Simulation summary

## C12H12AgCuN3O7 (P-1)
r2SCAN+rVV10 results
E_above_hull: 371 meV per atom
cohesive energy (E_coh): 4.77 eV/atom
D_calc: 2.18 g/cm³